DFT results

crystal, symmetry, case, method, remark, result
"wz-AlN:Zn,Sn with 8.33% Zn and 8.33% Sn as percentages of all cation sites", -, "fully relaxed, single Al40Zn4Sn4N48 SQS", r²SCAN+rVV10, not checked against measurements, lattice parameter a 3.148 Å; unit-cell dimension along the c axis 5.050 Å
HfSiO4 glass, -, "reaction Si-O + H2O → Si-OH + H-O of one molecule with one Si-O bond, site selected as typical, Si–O distance 1.62 Å, first shell of 4 O for the attacked Si and 2 Si for the leaving O, Si–O–Si = 140°", PBE0-D3(BJ) on r²SCAN+rVV10 geometries, a learned potential made the glass, calculated band gap Eg at Γ of the pristine host (no molecule present) 6.72 eV; calculated zone-center band gap of the supercell with the intact molecule next to the reaction site 6.83 eV; calculated Γ-point band gap of the product supercell 6.75 eV
Al8Mo3, "C2/m, monoclinic", "V_Mo, Mo at 4i, cell angle β = 101°", PBEsol + defect scattering theory, "not checked against measurements; only the initial slope, as a whole at.% may add far less; may not be converged with the cell's size", isotropic average of the dilute-limit defect resistivity per at.% 13900 μΩ cm per at.%
gas-phase dissociative ionization e⁻ + ZnH(tBu) → ZnH + tBu⁺ + 2 e⁻, -, -, B2GP-PLYP-D3(BJ)//ωB97X-D3(BJ), not checked against measurements, thermochemical threshold Eth(0 K) 9.24 eV
CuSb3Zr5, "P63/mcm, hexagonal", r2SCAN-relaxed structure, HSE, -, "a-axis ρ₀λ figure of merit in the constant-mean-free-path approximation 41.0 ×10⁻¹⁶ Ω m²; resistivity–mean free path product for transport along c, constant-λ approximation 12.9 ×10⁻¹⁶ Ω m²; resistivity-mean free path product ρλ in the constant-λ approximation (from the orientationally averaged conductivity) 23.7 ×10⁻¹⁶ Ω m²"
carbon-bridged OSG (SiCOH) with bridging CH2:O = 1:3 (model Si32C16O48H32), -, "reaction Si-C + HCl → Si-Cl + H-C of one molecule with one Si-C bond, for one representative 1.84 Å Si–C bond, attacked Si coordinated by 3 O and 1 C, leaving C by 2 H and 2 Si, at 105°, 106° and 132° to the breaking bond", PBE0-D3(BJ) on r²SCAN+rVV10 geometries, the same calculation in r2SCAN+rVV10 missed its lab check on reaction energies; the glass is a bond-switching model, reaction energy relative to the gas-phase molecule and the pristine glass (negative = exothermic) 0.50 eV
FSG dielectric (SiOF) with [F] = 7 at.% (Si36F8O68), -, "reaction Si-O + HCl → Si-Cl + H-O of one molecule with one Si-O bond, at one 1.59 Å bond picked as typical, with the attacked Si bonded to 1 F and 3 O, and the leaving O to 2 Si at an angle of 153° to the bond", transition-state theory on r²SCAN+rVV10, "not checked against measurements; the glass is a bond-switching model; may be several orders of magnitude too high; rough, as the saddle's unstable mode wasn't resolved; the attacked bond doesn't fully break; no tunnelling or back reaction", "log10 rate coefficient (s⁻¹, molecule already at the bond, 25 °C) -22.9; log₁₀ of the pseudo-first-order rate constant per bond in s⁻¹, in equilibrium with gas at 1 bar and 25 °C -25.2"
Si2W, "I4/mmm, tetragonal", "isolated [001] nanowire with a diameter of 1.03 nm, made, 48-atom W16Si32 repeat unit, axial transport at 300 K, atomic-sphere projection", r²SCAN, -, proportion of the total ballistic conductance G_bal on atoms with reduced coordination 84.0 %